Relaxed structures from a DFT study of these cases:
- an N dangling bond (backed by two Si) with Se in place of the N near the interface of Si3N4 on the polar faces of GaN
- an N dangling bond (backed by two Si) near the interface of Si3N4 on the polar faces of GaN

They can include metastable forms and reference structures, such as a clean host or a free molecule. Learned potentials proposed many of the starting structures, and made any amorphous part.

A periodic cell (Ga75H20N145SeSi50, charge +3, net moment 1 μB), relaxed in r2SCAN:
291
Lattice="11.4786 0 0 -0.4415 11.4701 0 -0.2932 -0.2245 23.9293" pbc="T T T"
H 7.213 10.257 0.017
N 10.164 1.19 0.451
N 9.158 4.327 0.73
N -0.055 6.509 0.744
N 4.287 11.039 0.75
N 1.679 0.384 0.817
N 6.977 1.919 0.783
N 3.848 2.681 0.838
N 6.12 4.939 0.778
N 10.515 9.578 0.839
N 0.754 3.513 0.867
N 5.243 8.043 0.884
N 2.139 8.798 0.85
N 3.023 5.732 1.044
N 8.273 7.306 0.959
N 7.402 10.362 1.004
Ga 8.715 2.424 1.292
Ga 9.216 10.929 1.338
Ga 0.392 1.61 1.384
Ga 5.697 3.118 1.444
Ga 0.811 10.154 1.416
Ga 6.517 0.231 1.457
Ga 3.362 0.845 1.453
Ga 2.548 3.938 1.526
Ga 10.904 4.748 1.535
Ga 7.841 5.509 1.508
Ga 4.82 6.244 1.45
Ga 1.685 7.033 1.472
Ga 10.072 7.816 1.459
Ga 3.902 9.309 1.507
Ga 6.98 8.587 1.58
N 0.348 1.701 3.347
N 8.779 2.463 3.288
N 9.202 10.905 3.308
N 6.516 0.162 3.399
N 3.461 0.916 3.395
N 5.644 3.225 3.381
N 2.558 3.972 3.43
N 10.945 4.772 3.418
N 7.857 5.513 3.41
N 4.783 6.279 3.382
N 1.678 7.047 3.394
N 10.08 7.813 3.379
N 3.89 9.332 3.412
N 0.8 10.088 3.374
N 6.98 8.578 3.472
Ga 1.673 0.416 4.014
Ga 10.079 1.199 4.017
Ga 6.999 1.953 3.99
Ga 9.178 4.218 4.039
Ga 6.088 4.988 4.05
Ga 3.01 5.768 4.049
Ga 10.514 9.626 4.014
Ga 7.439 10.398 4.027
Ga 3.901 2.688 4.055
Ga 0.784 3.455 4.053
Ga -0.086 6.556 4.07
Ga 8.32 7.303 4.064
Ga 5.21 8.063 4.077
Ga 2.11 8.846 4.056
Ga 4.331 11.13 4.07
N 6.994 1.964 5.943
N 1.679 0.435 5.97
N 10.083 1.204 5.967
N 3.891 2.72 5.987
N 0.803 3.484 5.982
N 9.196 4.25 5.967
N 6.097 5.013 5.973
N 3.01 5.781 5.975
N -0.078 6.559 5.992
N 8.325 7.322 5.984
N 5.211 8.071 5.995
N 2.118 8.853 5.984
N 10.518 9.63 5.956
N 7.44 10.393 5.965
N 4.33 11.138 6.002
Ga 6.547 0.187 6.616
Ga 3.435 0.942 6.638
Ga 0.369 1.703 6.649
Ga 8.75 2.466 6.612
Ga 5.663 3.222 6.612
Ga 2.568 3.996 6.633
Ga 10.966 4.763 6.62
Ga 7.867 5.533 6.593
Ga 4.775 6.282 6.628
Ga 1.699 7.067 6.621
Ga 10.087 7.862 6.624
Ga 6.989 8.608 6.596
Ga 3.884 9.352 6.627
Ga 0.797 10.134 6.642
Ga 9.201 10.894 6.628
N 7.868 5.558 8.518
N 1.709 7.08 8.548
N 6.986 8.621 8.528
N 6.539 0.187 8.568
N 3.439 0.96 8.582
N 0.382 1.718 8.608
N 8.75 2.487 8.552
N 5.66 3.23 8.553
N 2.572 4.009 8.575
N 10.984 4.78 8.559
N 4.781 6.282 8.56
N 10.098 7.897 8.562
N 3.888 9.348 8.557
N 0.812 10.145 8.602
N 9.204 10.904 8.577
Ga 9.194 4.292 9.137
Ga -0.065 6.595 9.145
Ga 8.322 7.349 9.131
Ga 10.079 1.221 9.205
Ga 6.986 1.971 9.199
Ga 3.894 2.741 9.225
Ga 6.119 5.01 9.171
Ga 3.007 5.794 9.207
Ga 5.229 8.077 9.152
Ga 2.129 8.853 9.223
Ga 7.436 10.39 9.194
Ga 4.311 11.135 9.178
Ga 1.703 0.441 9.294
Ga 0.825 3.504 9.252
Ga 10.537 9.676 9.283
N 8.335 7.383 11.044
N 10.062 1.252 11.138
N 9.19 4.346 11.057
N 6.134 4.992 11.118
N 3.004 5.807 11.146
N -0.067 6.643 11.061
N 5.247 8.051 11.085
N 4.272 11.1 11.111
N 6.989 1.964 11.164
N 3.898 2.759 11.176
N 0.824 3.532 11.244
N 2.146 8.838 11.172
N 7.429 10.395 11.158
N 1.721 0.446 11.279
N 10.551 9.752 11.307
Ga 10.954 4.872 11.638
Ga 6.476 0.155 11.7
Ga 8.77 2.57 11.695
Ga 7.864 5.628 11.711
Ga 4.792 6.26 11.704
Ga 10.083 7.912 11.715
Ga 6.996 8.596 11.711
Ga 3.932 9.291 11.732
Ga 5.669 3.227 11.775
Ga 1.674 7.058 11.795
Ga 3.5 0.973 11.857
Ga 0.343 1.722 11.857
Ga 2.603 4.056 11.901
Ga 9.127 11.009 11.855
Ga 0.922 10.116 11.971
H 0.18 1.544 13.395
N 6.097 -0.027 13.529
H 3.872 1.167 13.459
N 8.941 2.969 13.548
N 10.786 5.219 13.57
N 8.072 5.788 13.631
N 5.003 6.12 13.607
N 9.986 7.848 13.619
N 6.984 8.298 13.618
N 1.4 7.161 13.722
N 4.067 8.702 13.736
N 2.964 4.267 13.774
N 9.03 0.017 13.909
N 5.587 3.16 13.868
N 1.57 9.866 13.909
H -0.016 4.563 13.985
H 6.561 3.4 14.088
Si 9.144 4.587 14.067
Si 8.402 7.42 14.14
H 4.283 9.649 14.089
Si -0.225 6.858 14.211
Si 5.495 7.62 14.192
Si 4.564 4.66 14.344
H 0.395 2.7 14.422
Si 2.377 8.389 14.42
Si 5.567 1.329 14.516
H 9.326 10.99 14.457
Si 6.969 11.181 14.576
Si 8.815 1.725 14.692
N 0.532 3.416 15.146
N 7.234 1.372 15.248
Si 2.174 3.884 15.214
Si 0.886 10.683 15.167
N 1.517 0.885 15.454
N 10.67 10.691 15.641
N 9.189 4.358 15.747
N 4.664 0.491 15.893
N 10.061 1.862 15.914
N 3.392 2.777 15.852
N 5.701 7.636 15.935
N 8.482 7.823 15.876
N 6.64 10.183 15.902
N -0.397 6.779 15.963
N 4.728 4.884 16.104
N 2.798 8.142 16.128
Si -0.107 0.86 16.238
Si 10.586 3.476 16.165
Si 3.019 1.214 16.262
H 9.016 5.171 16.316
N 1.97 5.256 16.31
Si 7.062 8.598 16.426
Si 4.356 8.004 16.837
N 1.312 10.16 16.812
Si 9.85 7.598 16.872
Si 5.347 10.93 16.856
H 6.45 2.104 17.021
Si 4.569 3.371 16.975
Si 0.506 5.718 17.018
Si 3.426 5.381 17.153
Si -0.331 10.255 17.25
Si 2.594 9.378 17.44
N 4.324 9.646 17.451
N 11.093 4.23 17.602
N 5.739 2.396 17.701
N 2.567 1.408 17.912
H 6.973 6.081 17.896
N 10.385 8.923 17.915
N -0.134 0.36 17.964
N 6.917 0.157 18.141
N 3.79 6.783 18.149
N 7.156 8.798 18.14
N 3.527 4.049 18.207
N 9.559 6.541 18.203
H 1.967 0.695 18.298
N 0.782 6.726 18.413
H 8.888 2.202 18.599
Si 2.711 2.766 18.941
Si 8.094 6.015 18.852
Si 7.422 10.399 18.853
Si 5.961 1.297 19.11
Si 10.188 3.918 19.093
Si 2.245 7.212 19.11
N 2.266 8.938 19.129
N 9.733 2.247 19.168
Si 10.834 6.544 19.347
Si 10.431 0.711 19.415
N 8.484 4.46 19.413
N 9.036 10.682 19.488
Si 10.201 9.367 19.57
Si 6.626 8.162 19.698
N 5.047 -0.062 19.923
N 1.401 3.106 20.043
Si 4.418 6.242 19.955
N 3.921 2.298 20.053
N -0.39 5.051 20.097
N 5.533 4.904 20.176
N 7.72 6.975 20.245
N 5.031 7.878 20.244
N 2.635 5.989 20.318
N 6.71 9.783 20.307
N 0.095 10.02 20.315
N 6.478 2.463 20.352
Si 1.838 10.078 20.432
N 2.224 0.351 20.498
Si 7.222 3.991 20.455
N 10.289 7.781 20.541
Si 4.976 3.353 20.746
Si 1.237 4.755 20.705
Si 3.854 0.756 20.768
Si 4.867 9.769 20.771
H -0.247 10.78 20.929
N 11.059 0.934 21.142
Si 1.197 1.615 21.066
Si 8.769 7.365 21.563
N 3.204 9.848 21.586
Se 0.24 8.025 21.895
Si 7.322 10.113 21.918
N 8.409 0.291 22.13
N 7.365 4.227 22.201
N 8.301 8.776 22.319
N 4.522 3.635 22.392
N 0.798 4.891 22.437
N 9.465 5.941 22.447
N 5.579 10.134 22.388
H 7.61 0.834 22.48
N 4.134 0.928 22.453
Si 9.855 1.228 22.52
N 10.158 3.019 22.537
N 1.715 2.312 22.561
H 5.54 6.084 22.583
Si 8.937 4.295 22.902
Si -0.353 6.11 22.931
Si 4.083 10.801 22.933
Si 3.461 2.376 23.048
Si 5.808 4.677 22.966
Si 0.407 3.338 23.077
H 10.166 9.314 23.747
H 5.004 7.881 23.796
H 1.938 8.622 23.763
H 7.945 7.206 23.878

A periodic cell (Ga75H20N145SeSi50, charge +4), relaxed in r2SCAN:
291
Lattice="11.4786 0 0 -0.4415 11.4701 0 -0.2932 -0.2245 23.9293" pbc="T T T"
H 7.221 10.243 0.024
N 10.168 1.187 0.455
N 9.156 4.328 0.736
N -0.048 6.511 0.747
N 6.978 1.919 0.82
N 3.849 2.682 0.848
N 6.117 4.941 0.784
N 10.519 9.577 0.84
N 4.287 11.042 0.758
N 1.68 0.392 0.901
N 0.755 3.517 0.875
N 3.032 5.734 0.926
N 5.245 8.04 0.899
N 2.142 8.796 0.859
N 8.279 7.306 0.966
N 7.405 10.356 1.01
Ga 8.726 2.433 1.297
Ga 9.218 10.925 1.343
Ga 0.379 1.643 1.401
Ga 5.69 3.136 1.45
Ga 4.752 6.233 1.444
Ga 0.814 10.122 1.421
Ga 6.52 0.217 1.463
Ga 3.394 0.865 1.469
Ga 2.571 4.018 1.508
Ga 10.909 4.759 1.538
Ga 7.83 5.512 1.51
Ga 1.748 6.984 1.453
Ga 10.083 7.807 1.46
Ga 3.905 9.3 1.512
Ga 6.977 8.575 1.586
N 8.781 2.463 3.291
N 9.206 10.906 3.312
N 6.52 0.162 3.405
N 3.463 0.915 3.408
N 0.35 1.702 3.36
N 5.648 3.226 3.391
N 2.561 3.971 3.433
N 10.949 4.774 3.423
N 7.862 5.513 3.415
N 4.796 6.283 3.397
N 1.68 7.052 3.397
N 10.085 7.815 3.382
N 3.895 9.334 3.421
N 0.805 10.095 3.379
N 6.986 8.579 3.48
Ga 1.676 0.418 4.02
Ga 10.078 1.199 4.019
Ga 7.001 1.955 3.991
Ga 0.797 3.465 4.049
Ga 9.183 4.223 4.037
Ga 6.089 4.999 4.049
Ga 3.016 5.773 4.031
Ga 10.514 9.624 4.012
Ga 7.444 10.394 4.026
Ga 3.897 2.7 4.052
Ga -0.073 6.561 4.065
Ga 8.325 7.303 4.062
Ga 5.215 8.056 4.078
Ga 2.114 8.836 4.05
Ga 4.336 11.124 4.072
N 6.998 1.965 5.947
N 1.683 0.437 5.977
N 10.087 1.205 5.971
N 3.894 2.72 5.992
N 0.806 3.484 5.987
N 9.199 4.251 5.97
N 6.101 5.013 5.979
N 3.013 5.782 5.975
N -0.076 6.559 5.995
N 8.328 7.324 5.987
N 5.213 8.074 6.002
N 2.119 8.856 5.987
N 10.522 9.632 5.958
N 7.444 10.395 5.969
N 4.334 11.141 6.008
Ga 6.552 0.188 6.613
Ga 3.439 0.944 6.636
Ga 0.372 1.706 6.646
Ga 8.754 2.468 6.609
Ga 5.668 3.224 6.608
Ga 2.572 4.002 6.626
Ga 10.969 4.765 6.614
Ga 7.871 5.534 6.588
Ga 4.776 6.283 6.62
Ga 1.702 7.065 6.613
Ga 10.09 7.86 6.618
Ga 6.991 8.608 6.59
Ga 3.886 9.352 6.622
Ga 0.8 10.134 6.64
Ga 9.205 10.894 6.623
N 7.871 5.559 8.519
N 1.713 7.08 8.548
N 6.989 8.621 8.527
N 6.542 0.187 8.57
N 3.442 0.962 8.589
N 0.386 1.719 8.612
N 8.754 2.487 8.553
N 5.662 3.23 8.555
N 2.575 4.01 8.578
N 10.988 4.78 8.56
N 4.783 6.283 8.562
N 10.101 7.899 8.562
N 3.889 9.351 8.559
N 0.815 10.147 8.606
N 9.209 10.905 8.576
Ga 9.197 4.293 9.129
Ga -0.062 6.596 9.137
Ga 8.325 7.351 9.122
Ga 5.233 8.078 9.142
Ga 10.082 1.221 9.2
Ga 6.989 1.972 9.191
Ga 3.898 2.744 9.218
Ga 0.827 3.505 9.246
Ga 6.122 5.012 9.161
Ga 3.01 5.796 9.199
Ga 2.13 8.854 9.216
Ga 7.442 10.389 9.184
Ga 4.316 11.135 9.17
Ga 1.704 0.442 9.29
Ga 10.539 9.676 9.276
N 8.336 7.385 11.04
N 10.066 1.252 11.138
N 9.192 4.346 11.054
N 6.138 4.993 11.116
N -0.065 6.643 11.058
N 5.249 8.051 11.083
N 4.276 11.099 11.113
N 6.992 1.964 11.162
N 3.903 2.76 11.184
N 0.828 3.533 11.249
N 3.008 5.807 11.153
N 2.147 8.838 11.172
N 7.435 10.393 11.152
N 1.727 0.448 11.288
N 10.553 9.752 11.306
Ga 10.955 4.872 11.631
Ga 6.487 0.153 11.683
Ga 8.773 2.569 11.687
Ga 7.87 5.63 11.695
Ga 4.801 6.261 11.693
Ga 10.083 7.911 11.705
Ga 6.998 8.597 11.703
Ga 3.932 9.287 11.724
Ga 3.507 0.971 11.842
Ga 5.68 3.229 11.766
Ga 1.671 7.059 11.786
Ga 9.131 11.008 11.848
Ga 0.344 1.722 11.857
Ga 2.607 4.053 11.886
Ga 0.92 10.114 11.966
H 0.177 1.547 13.398
N 6.11 -0.035 13.517
H 3.931 1.186 13.466
N 8.928 2.97 13.543
N 10.776 5.219 13.564
N 8.066 5.796 13.625
N 5.012 6.117 13.608
N 9.98 7.839 13.612
N 6.979 8.304 13.615
N 1.4 7.146 13.721
N 4.061 8.695 13.734
N 2.985 4.278 13.79
N 9.032 0.012 13.905
N 5.594 3.161 13.874
N 1.555 9.849 13.909
H -0.032 4.557 13.979
H 6.574 3.383 14.088
Si 9.137 4.586 14.065
Si 8.394 7.431 14.144
H 4.272 9.642 14.092
Si -0.232 6.85 14.214
Si 5.492 7.632 14.196
H 0.4 2.701 14.419
Si 4.602 4.655 14.361
Si 2.374 8.382 14.425
Si 5.546 1.316 14.492
H 9.331 10.988 14.453
Si 6.974 11.167 14.574
Si 8.815 1.72 14.679
N 0.526 3.424 15.139
N 7.226 1.36 15.226
Si 2.154 3.911 15.235
Si 0.874 10.672 15.169
N 1.512 0.879 15.445
N 10.66 10.688 15.642
N 9.179 4.36 15.744
N 3.369 2.793 15.846
N 4.656 0.497 15.879
N 10.057 1.864 15.903
N 5.696 7.636 15.936
N 8.477 7.828 15.875
N 6.63 10.179 15.9
N -0.403 6.78 15.962
N 4.736 4.883 16.111
N 2.794 8.14 16.127
Si -0.119 0.855 16.237
Si 3.014 1.21 16.246
Si 10.576 3.479 16.164
H 9.007 5.172 16.315
N 1.97 5.271 16.316
Si 7.057 8.597 16.436
Si 4.351 8.006 16.842
N 1.302 10.156 16.809
Si 9.845 7.599 16.877
Si 5.345 10.935 16.86
H 6.448 2.1 17.024
Si 4.571 3.374 16.98
Si 0.497 5.724 17.027
Si 3.428 5.388 17.163
Si -0.34 10.254 17.256
Si 2.584 9.378 17.445
N 4.313 9.654 17.44
N 11.091 4.228 17.597
N 5.725 2.383 17.694
N 2.56 1.414 17.897
H 6.971 6.084 17.898
N 10.376 8.923 17.917
N -0.134 0.364 17.962
N 6.905 0.159 18.141
N 3.79 6.788 18.15
N 7.146 8.799 18.144
H 1.9 0.728 18.242
N 3.518 4.041 18.196
N 9.557 6.537 18.202
N 0.779 6.731 18.415
H 8.862 2.203 18.634
Si 2.714 2.758 18.948
Si 8.091 6.016 18.856
Si 7.414 10.401 18.858
Si 5.941 1.294 19.122
Si 10.18 3.918 19.092
Si 2.244 7.21 19.117
N 2.265 8.938 19.129
N 9.732 2.247 19.164
Si 10.426 0.712 19.419
N 8.479 4.459 19.412
Si 10.83 6.543 19.352
N 9.031 10.685 19.481
Si 10.193 9.365 19.576
Si 6.624 8.162 19.708
N 5.043 -0.075 19.928
N 3.95 2.279 20.026
Si 4.418 6.24 19.978
N 1.418 3.1 20.056
N -0.389 5.045 20.086
N 5.528 4.897 20.171
N 7.72 6.975 20.248
N 6.487 2.459 20.35
N 2.635 5.982 20.314
N 5.029 7.878 20.252
N 6.708 9.783 20.312
N 0.091 10.023 20.307
Si 1.833 10.076 20.433
N 2.222 0.353 20.491
Si 7.224 3.991 20.463
N 10.288 7.78 20.543
Si 1.231 4.75 20.713
Si 3.852 0.746 20.774
Si 4.981 3.345 20.751
Si 4.863 9.763 20.782
H -0.252 10.783 20.922
N 11.056 0.932 21.143
Si 1.193 1.61 21.074
Si 8.769 7.363 21.571
N 3.198 9.851 21.59
Se 0.25 8.012 21.888
Si 7.319 10.113 21.926
N 8.406 0.293 22.126
N 7.357 4.229 22.205
N 8.304 8.78 22.318
H 7.595 0.853 22.416
N 4.521 3.625 22.387
N 0.775 4.875 22.424
N 9.465 5.941 22.448
N 5.576 10.134 22.393
N 4.126 0.927 22.457
Si 9.848 1.232 22.525
N 10.146 3.014 22.539
N 1.705 2.291 22.579
H 5.527 6.084 22.577
Si 8.931 4.296 22.909
Si -0.35 6.103 22.941
Si 4.082 10.801 22.941
Si 5.794 4.683 22.976
Si 3.46 2.379 23.061
Si 0.399 3.335 23.087
H 10.168 9.309 23.749
H 4.996 7.869 23.81
H 1.952 8.609 23.772
H 7.947 7.203 23.885

A periodic cell (Ga75H20N145SeSi50), relaxed in r2SCAN:
291
Lattice="11.4786 0 0 -0.4415 11.4701 0 -0.2932 -0.2245 23.9293" pbc="T T T"
H 7.23 10.275 0.023
N 10.154 1.21 0.45
N 9.159 4.372 0.709
N -0.024 6.553 0.694
N 6.978 1.947 0.803
N 3.832 2.703 0.844
N 6.116 4.968 0.773
N 10.534 9.601 0.819
N 4.295 11.069 0.773
N 1.676 0.407 0.854
N 0.746 3.54 0.855
N 3.033 5.758 0.894
N 8.289 7.336 0.948
N 5.248 8.064 0.909
N 2.161 8.843 0.96
N 7.408 10.383 1.011
Ga 8.723 2.467 1.261
Ga 9.225 10.947 1.317
Ga 6.519 0.254 1.448
Ga 0.394 1.653 1.369
Ga 5.682 3.156 1.417
Ga 4.732 6.247 1.427
Ga 1.769 7.004 1.432
Ga 10.106 7.823 1.415
Ga 0.826 10.169 1.433
Ga 3.366 0.883 1.453
Ga 2.568 4.062 1.483
Ga 10.917 4.807 1.488
Ga 7.828 5.54 1.479
Ga 3.921 9.333 1.533
Ga 6.984 8.597 1.568
N 0.346 1.722 3.349
N 8.784 2.485 3.28
N 9.208 10.921 3.303
N 6.522 0.181 3.403
N 3.465 0.932 3.408
N 5.644 3.245 3.376
N 2.557 3.982 3.425
N 10.949 4.799 3.392
N 7.863 5.532 3.397
N 4.802 6.302 3.397
N 1.679 7.067 3.402
N 10.089 7.832 3.359
N 3.907 9.354 3.447
N 0.799 10.112 3.401
N 6.99 8.596 3.472
Ga 1.674 0.439 4.003
Ga 10.08 1.218 3.999
Ga 7.001 1.978 3.965
Ga 3.891 2.716 4.035
Ga 0.794 3.483 4.024
Ga 9.189 4.243 4.009
Ga 6.088 5.014 4.031
Ga 3.015 5.785 4.005
Ga -0.068 6.579 4.047
Ga 8.332 7.318 4.039
Ga 2.112 8.849 4.042
Ga 10.515 9.637 4.002
Ga 7.445 10.413 4.011
Ga 5.221 8.067 4.074
Ga 4.336 11.149 4.071
N 6.997 1.975 5.935
N 1.68 0.448 5.973
N 10.084 1.212 5.963
N 3.893 2.73 5.985
N 0.801 3.495 5.973
N 9.2 4.26 5.953
N 6.104 5.02 5.97
N 3.014 5.79 5.965
N -0.079 6.568 5.987
N 8.33 7.332 5.975
N 5.218 8.082 6.005
N 2.12 8.865 5.988
N 10.517 9.638 5.956
N 7.444 10.403 5.963
N 4.334 11.151 6.011
Ga 6.551 0.198 6.605
Ga 3.437 0.956 6.631
Ga 0.369 1.717 6.636
Ga 8.752 2.477 6.595
Ga 5.664 3.231 6.597
Ga 2.569 4.009 6.612
Ga 10.969 4.773 6.603
Ga 7.871 5.54 6.575
Ga 4.775 6.287 6.61
Ga 1.704 7.073 6.603
Ga 10.091 7.867 6.613
Ga 6.994 8.616 6.586
Ga 3.886 9.361 6.619
Ga 0.8 10.142 6.631
Ga 9.204 10.902 6.619
N 8.75 2.488 8.544
N 5.659 3.229 8.547
N 7.87 5.558 8.508
N 1.711 7.081 8.541
N 6.989 8.622 8.525
N 6.54 0.188 8.564
N 3.437 0.961 8.583
N 0.381 1.72 8.605
N 2.57 4.01 8.567
N 10.985 4.781 8.552
N 4.781 6.281 8.553
N 10.101 7.899 8.558
N 3.886 9.351 8.555
N 0.81 10.144 8.599
N 9.206 10.904 8.575
Ga 9.196 4.293 9.128
Ga -0.061 6.594 9.139
Ga 8.326 7.348 9.121
Ga 5.227 8.076 9.14
Ga 10.078 1.221 9.2
Ga 6.985 1.972 9.19
Ga 3.891 2.743 9.221
Ga 0.826 3.506 9.246
Ga 6.12 5.009 9.16
Ga 3.006 5.793 9.2
Ga 2.127 8.853 9.221
Ga 7.436 10.392 9.19
Ga 4.31 11.136 9.177
Ga 1.7 0.438 9.29
Ga 10.538 9.676 9.285
N 9.191 4.339 11.048
N 8.338 7.374 11.033
N 10.058 1.242 11.137
N 6.135 4.981 11.108
N 3.001 5.798 11.143
N -0.064 6.633 11.055
N 5.241 8.044 11.073
N 4.27 11.092 11.111
N 6.987 1.958 11.156
N 3.891 2.753 11.174
N 0.823 3.524 11.241
N 2.142 8.83 11.173
N 7.425 10.393 11.154
N 1.713 0.429 11.271
N 10.549 9.743 11.313
Ga 10.954 4.864 11.645
Ga 6.471 0.152 11.707
Ga 8.767 2.564 11.691
Ga 7.864 5.62 11.709
Ga 4.792 6.25 11.7
Ga 10.086 7.898 11.72
Ga 6.993 8.586 11.694
Ga 3.928 9.281 11.742
Ga 5.663 3.216 11.774
Ga 1.672 7.049 11.806
Ga 3.486 0.962 11.865
Ga 0.344 1.711 11.855
Ga 2.6 4.05 11.919
Ga 9.122 11 11.867
Ga 0.924 10.102 11.998
H 3.779 1.125 13.446
H 0.193 1.529 13.392
N 6.098 -0.012 13.537
N 8.934 2.958 13.54
N 10.788 5.2 13.572
N 8.074 5.775 13.623
N 5.008 6.103 13.594
N 9.992 7.821 13.616
N 6.982 8.283 13.581
N 1.4 7.131 13.727
N 4.061 8.684 13.727
N 2.953 4.273 13.789
N 9.027 -0.001 13.914
N 5.578 3.135 13.857
N 1.569 9.824 13.931
H -0.02 4.539 13.995
H 6.551 3.382 14.078
Si 9.144 4.576 14.073
Si 8.396 7.416 14.132
H 4.268 9.622 14.107
Si -0.221 6.837 14.239
Si 5.496 7.611 14.182
Si 4.558 4.648 14.348
H 0.437 2.677 14.44
Si 2.384 8.345 14.457
H 9.326 10.975 14.469
Si 5.59 1.325 14.557
Si 6.964 11.173 14.597
Si 8.828 1.718 14.694
N 0.547 3.41 15.146
Si 0.887 10.622 15.21
N 7.251 1.37 15.26
Si 2.177 3.901 15.254
N 1.52 0.827 15.473
N 10.667 10.659 15.64
N 9.198 4.335 15.742
N 3.371 2.741 15.84
N 8.464 7.838 15.839
N 4.658 0.467 15.892
N 10.087 1.848 15.886
N 5.702 7.642 15.893
N 6.612 10.173 15.907
N -0.393 6.774 15.983
N 4.718 4.832 16.079
N 2.814 8.063 16.143
Si -0.109 0.819 16.247
Si 10.605 3.464 16.167
Si 3.013 1.182 16.271
H 9.033 5.128 16.347
N 1.966 5.257 16.375
Si 7.045 8.585 16.428
N 1.29 10.059 16.844
Si 9.807 7.577 16.865
Si 4.385 7.93 16.881
Si 5.3 10.882 16.889
H 6.438 2.071 17.046
Si 4.546 3.338 16.97
Si 0.502 5.74 17.104
Si 3.455 5.386 17.192
Si -0.362 10.212 17.269
Si 2.551 9.237 17.511
N 4.281 9.595 17.475
N 11.083 4.214 17.604
N 5.713 2.37 17.704
N 2.578 1.362 17.921
H 6.841 6.043 17.858
N 10.293 8.913 17.879
N -0.151 0.336 17.954
N 6.869 0.13 18.146
N 9.427 6.446 18.089
N 4.053 6.704 18.09
N 7.097 8.768 18.139
N 3.508 3.998 18.19
H 2.02 0.627 18.329
N 0.629 6.771 18.513
H 8.77 2.158 18.686
Si 7.966 5.993 18.807
Si 2.679 2.735 18.945
Si 7.377 10.369 18.858
Si 5.93 1.282 19.131
N 9.684 2.214 19.13
Si 10.099 3.896 19.063
N 2.2 8.904 19.221
Si 10.39 0.673 19.402
N 8.39 4.431 19.358
Si 10.612 6.54 19.352
N 8.977 10.672 19.464
Si 10.109 9.289 19.576
Si 1.763 7.302 19.685
Si 6.535 8.128 19.713
Si 4.327 6.265 19.814
N 5.008 -0.047 19.928
N 1.313 3.05 19.989
N 3.829 2.291 20.116
N 10.97 5.021 20.066
N 5.456 4.896 20.163
N 2.585 5.855 20.203
N 7.558 6.886 20.247
N 10.001 7.778 20.349
N 4.93 7.91 20.258
N 6.658 9.76 20.305
N -0.012 10.018 20.281
N 6.42 2.471 20.358
Si 7.136 4.03 20.441
N 2.158 0.331 20.526
Si 1.712 10.062 20.516
Si 1.134 4.682 20.641
Si 3.796 0.72 20.802
Si 4.911 3.358 20.752
Si 4.815 9.76 20.779
H -0.378 10.725 20.93
N 10.998 0.938 21.142
Si 1.14 1.602 21.065
Si 8.746 7.39 21.476
N 3.187 9.93 21.599
Si 7.282 10.098 21.91
Se 1.064 7.808 22.01
N 8.37 0.288 22.134
N 7.352 4.28 22.185
N 8.238 8.761 22.313
N 4.513 3.638 22.407
N 0.728 4.838 22.354
N 9.51 6.007 22.414
N 5.553 10.149 22.396
H 7.564 0.831 22.464
N 4.1 0.943 22.48
Si 9.81 1.245 22.498
N 10.109 3.022 22.535
N 1.678 2.306 22.552
H 5.501 6.116 22.573
Si -0.268 6.184 22.85
Si 8.943 4.361 22.865
Si 4.068 10.823 22.947
Si 5.78 4.715 22.953
Si 3.432 2.401 23.05
Si 0.371 3.339 23.061
H 10.206 9.343 23.725
H 4.983 7.9 23.819
H 7.963 7.252 23.864
H 1.926 8.612 23.867
